First-principles data

## RuNb2 in P-3m1, trigonal, P = 4 GPa
r²SCAN+D3(BJ) results
N(E) within ~0.2 eV of E_F: 0.430 states/eV per atom

## ZnSrC2O6 in R-3, rhombohedral, (10-10) biaxial strain, ε = -0.75%
HSE06 results
volume: 11.6 Å^3/atom

## Zr2Nb2Pd in I4/mmm
TASK results
N(E) within ~0.2 eV of E_F: 0.815 states/eV per atom

## ordered Sn0.25Si0.25Ge0.5 in Pmm2, orthorhombic, under uniaxial strain of -1.6% in the [100] direction
r²SCAN results
calculated band gap: 0.00 eV